Within r²SCAN, BeGaAlO4 in Pnma is found to have a mean atomic volume of 8.6 Å³ per atom.

TaRu in P4/mmm was studied in r²SCAN, where its formation energy equals -0.35 eV per atom.

Within r²SCAN, Mn3Pt5 in Cmmm is found to have a γ (most stable face and termination) of 1.74 J/m2, a Φ (lowest-energy face, lowest-energy termination) of 5.08 eV and a plan-view Pt share of the lowest-surface-energy plane of 75 %.

Within r²SCAN, a (114)-oriented surface of BPSi2 in I-42d (remark: may be polar) is found to have a γ_surf of 1.77 J/m2.